crystal	symmetry	case	theory	remark	result	measured
ZrNiCuAl	F-43m	-	WC	-	lowest q = 0 optical phonon frequency ν_opt (minus sign if imaginary) 118.5 cm^-1	-
In2GeTe	I-42d	-	DFT (PBEsol)	-	c44 25.01 GPa; Poisson's ratio (Hill) 0.302; longitudinal sound velocity v_l (polycrystalline) 3.485 km s⁻¹; S-wave velocity of the polycrystalline material 1.855 km s⁻¹; θ_D from the mean sound velocity 193.9 K	-
Hf2RuSi2	Immm	-	r2SCAN meta-GGA	-	density 10.53 g/cm3; nearest-neighbor distance averaged over all atoms 2.539 Å; unit-cell edge length a 3.817 Å; unit-cell parameter b 5.229 Å; c lattice constant 8.121 Å; average distance from the Ru site to its 4 nearest neighbors 2.381 Å	-
CaWO4	I41/a	-	HSE06 hybrid DFT	-	unit-cell edge length a 5.263 Å; c lattice constant 11.40 Å; density 6.055 g/cm3; nearest-neighbor distance averaged over all atoms 1.893 Å; minimum distance from W to its nearest neighbors 1.780 Å; first-shell W bond distance (max.) 1.780 Å	a = 5.243, c = 11.376 Å (scheelite, single crystal, single-crystal X-ray diffraction), density 6.062 g/cm³ (scheelite)
Al3NPAs	Imm2	7.5 GPa	r2SCAN0	-	computed band gap 2.3 eV	-
ordered Ta0.5Nb0.5Pt	C2/m	-	DFT (PBEsol)	-	bulk elastic modulus 262 GPa	-
PtGeSe2Te2	P-1	-	optB88-vdW	doubtful: it includes the strain energy of another functional's geometry	formation energy referenced to the P21/m phases of PtSeTe and GeSeTe 12.77 meV/atom	-
ordered Sc0.5In0.25Ga0.25N	P3m1	uniaxially strained by +1.6% along [0001], zero transverse strain	r2SCAN meta-GGA	-	energy relative to the unstrained structure 1.834 meV/atom; uniaxial normal stress (compression negative) 2.989 GPa	-